PBE predicts that neutral v(B) in boron phosphide in I-4m2, No. 119 (under +1.5% of biaxial strain in the (001) plane, 32-atom cell, B-rich) has a defect formation energy of 3.94 eV. HSE06 predicts that the (010) surface of HfTiO4 in P21/m (7.3 Å film) has a calculated smallest direct gap of 5.103 eV. PET-OMAD-S (machine-learned potential) gives an ultrathin sheet of Si3C5 a mean in-plane Young's modulus of the sheet of 187.1 N/m. PBEsol gives In(Cd) in a sheet of cadmium chloride (14.3% In) an electron affinity of 5.06 eV. PBEsol+D3(BJ) gives a (100) slab of Ga2AlP3 in I-4m2, No. 119 (7.7 Å film) an electron affinity of 4.24 eV. LDA gives an ultrathin sheet of beta-magnesium chloride (1 layer) an electron affinity of 2.96 eV. PBEsol predicts that Fe2RhCo in P4/mmm, No. 123 (remark: without LO-TO splitting) has a top optical phonon of 273 cm-1. PBEsol gives zinc-blende gallium antimonide in F-43m, No. 216 a volume of 28.6 Å³/atom. HSE06@PBE gives a (110) slab of tantalum pentoxide in Cmmm, No. 65 (11.0 Å film) an ionization energy of 7.69 eV. In experiments on MoS2 (P63/mmc), the electron affinity is 4 eV. PBE+D3(BJ) predicts that an ultrathin sheet of rhombohedral molybdenum disulfide (3 layers) (remark: doubtful) has an electron affinity of 4.31 eV. MACE-MPA-0 (machine-learned potential) predicts that InGa2B2P5 in I-4m2, No. 119 (remark: without LO-TO splitting) has a top optical phonon of 493 cm-1. PET-OMAD-S (machine-learned potential) gives neutral v(S) (site 2 of 2) in ordered PbS0.5Se0.25Te0.25 in P2/m, No. 10 (32-atom cell, from the pure elements) a defect formation energy of 2.14 eV.